Computed values

At the DD-r2SCANH with spin-orbit coupling level, ZnBeSi2O6 [C222] shows a calculated E_gap of 8.4 eV.

According to DFT-r2SCAN, Mg4Ni2PtO8 [I4/mmm] has a magnetic moment per atom of 0.0 μB per atom.